Computed values

| Compound | Space group | Case | Theory | Remark | Result |
|---|---|---|---|---|---|
| MnFeNi | I4mm, tetragonal | uniaxially strained by +2.25% along [001] | PBE | not the ground state | lattice constant a 2.429 angstrom; lattice parameter c 11.39 angstrom; theoretical density 8.379 g/cm3; mean NN distance 2.429 angstrom; shortest Ni–X distance (X in the first shell) 2.429 angstrom; maximum distance from Ni to its first-shell neighbors 2.559 angstrom |
| ordered Si0.5Ge0.5 | P63mc, hexagonal | (0001)-plane biaxial strain: -1.5% | PET-OMat-S (machine-learned potential) | - | atomic volume 21.4 Å^3/atom |
| ScGaN2 | P3m1 | - | PET-OMAD-S+D3(BJ) (machine-learned potential) | - | atomic volume 12.5 Å^3/atom |
| Ba2HfReO6 | P4/mmm, tetragonal | [110], [001] shear strain component = +3.38% | LDA | - | DOS within ~0.2 eV of EF 0.238 states/eV per atom; energy relative to the unstrained structure 4.164 meV atom⁻¹; shearing stress 2.970 GPa |
| ordered Ge0.25Si0.75O2 | C2, monoclinic | +2.4% biaxial strain parallel to (001), zero out-of-plane strain | SCAN | - | me* 0.60 m0 |
| LiC | Immm, orthorhombic | (001)-plane biaxial strain: +2% | PBE | - | maximum distance from C to its first-shell neighbors 1.260 angstrom; strain perpendicular to the (001) plane -0.596 % |
| K4ZnP2 | R-3m, rhombohedral | - | HSEsol | - | calculated minimum direct band gap 1.704 eV |
| LaGdCuO4 | I4mm, tetragonal | (001)-plane biaxial strain: +0.75% | MACE-MPA-0 (machine-learned potential) | - | atomic volume 13.9 Å^3/atom |